| crystal | space group | system | method | remark | result |
|---|---|---|---|---|---|
| monoclinic ordered Hf0.75Zr0.25O2 | Pm | Zr_Hf^0 (site 3 of 3), 48-atom simulation cell | HSE | - | computed largest Eg near the Fermi energy 4.775 eV; computed E_gap (HOMO-LUMO) 4.775 eV |
| ZrCoC | P-62m | neutral Co vacancy, 27-atom cell | BEEF-vdW | - | average DOS within approximately ±0.4 eV of the Fermi level 0.446 states/eV per atom; spin polarisation near the Fermi level -9.58 %; total spin moment ms of the cell 7.597 μ_B; maximum spin magnetic moment on a single atom 1.014 μ_B |
| orthorhombic TaVIrCo2 | Cmmm | - | rSCAN | - | average DOS within approximately ±0.4 eV of the Fermi level 0.870 states/eV per atom |
| tetragonal CoPt4Ni | P4/mmm | - | AM05 | doubtful: it includes the strain energy of another functional's geometry | formation enthalpy -0.07 eV/atom |
| monoclinic InAlB2N4 | Pm | Al_In^0, 32-atom simulation cell | r²SCAN | - | mean outward displacement of first-shell atoms from the defect site -0.182 Å; maximum atomic displacement in the host lattice 0.218 Å |
| (100)-oriented D023 ZrAl3 surface | I4/mmm | 8.0 Å thick layer | DFT-LDA | doubtful | average DOS within approximately ±0.2 eV of the Fermi level 0.511 states/eV per atom |
| rhombohedral ZnSe | R3m | V_Se^0 (site 2 of 4), 32-atom cell, Se-rich growth conditions | r²SCAN+D3(BJ) | doubtful: it includes the strain energy of another functional's geometry | defect formation enthalpy ΔHf 4.17 eV |
| BaPdSn3 | - | (100) slab, ~10 Å thick | r²SCAN | - | computed bandgap energy 0.00 eV |
| YCuIn | P31m | Fe substituting for Cu (next to 3 In and 6 Y), 1 in 9 | r²SCAN+rVV10 | - | ΔE_sub 1.14 eV |
| cubic Ra2ZrSnO6 | Fm-3m | K_Ra, sublattice concentration 1/8 | DFT-LDA | - | maximum spin magnetic moment on a single atom 0.037 μ_B |
| tetragonal MgRu2Ge2 | I4/mmm | Os_Ru, sublattice concentration 1/10 | SOGGA | - | average DOS within approximately ±0.4 eV of the Fermi level 0.389 states/eV per atom |
| rhombohedral Co2PtNi3 | R-3m | - | EAM (force field) | without LO-TO splitting | top zone-centre optical mode 307 cm-1 |
| (110)-oriented cubic NbMnIrAl surface | F-43m | 4.3 Å thick layer | GGA-PBEsol | - | WF 4.50 eV |
| (110)-oriented tetragonal Fe5CoNi4 surface | P4/mmm | 5.2 Å thick layer | HSE | - | magnetic moment 2.11 μ_B/atom |
| orthorhombic LiBC2O4F2 | Cmcm | V_C^0, 40-atom simulation cell | HSE | - | maximum atomic displacement in the host lattice 1.024 Å |
| HgZn3Te4 | Pmn21 | Ag substituting for Hg, 1 in 4 | PBEsol+D3(BJ) | - | computed largest Eg near the Fermi energy 0.664 eV; computed E_gap (HOMO-LUMO) 0.000 eV |
| HfTiAuCu | P4mm | (110) surface, 11.6 Å film | HISS | - | computed bandgap energy 0.00 eV |
| SrCuF4 | I4/mcm | Cl substituting for F, 1 in 16 | GGA-PBEsol | - | ΔE_sub 2.18 eV |
| orthorhombic CsMg2Zn2As3 | Pmmm | As_i^0, 32-atom simulation cell | HSE | doubtful | total spin moment ms of the cell 0.000 μ_B; maximum spin magnetic moment on a single atom 0.000 μ_B |
| tetragonal Sr2Cu2SSeF2 | P4mm | - | HSE | - | direction-averaged hole mass mh (harmonic mean) 0.778 m₀ |
| (110)-oriented tetragonal Ti3Zn2Ga surface | P4/mmm | 7.9 Å thick layer | HSE | - | WF 4.00 eV |
| (110)-oriented tetragonal La2H5 surface | I4_1/amd | 3.9 Å thick layer | HISS | - | average DOS within approximately ±0.2 eV of the Fermi level 0.141 states/eV per atom |
| cubic Zr6GaBi | Pm-3 | Hg_Ga, sublattice concentration 1/4 | r²SCAN+SOC | - | average DOS within approximately ±0.4 eV of the Fermi level 1.105 states/eV per atom |
| Y3ScRu6Ni2 | R3m | - | r²SCAN | - | formation enthalpy -0.38 eV/atom |